Calculated properties

EAM (force field) gives the (10-10) surface of Ni2Cu7 (P-31m) (3.7 Å film) a surface energy of 2.5 J/m2.
BLYP+D3 gives the point defect Au_Mg in cubic magnesium germanide (site fraction 1/16) (remark: doubtful) a net spin moment of the cell of 0.003 μB and a largest spin moment on one atom of 0.000 μB.
PET-MAD-S 1.6+D3(BJ) (machine-learned potential) gives a freestanding sheet of ZrSnSe4 (zirconium tin selenide) (Cmc2_1, No. 36) (thickness 1 layer) a formation energy of -0.9 eV/atom.
rev-vdW-DF2 gives a freestanding sheet of InSbO3 (R-3, No. 148) (thickness 1 layer) a formation energy of -1.5 eV/atom.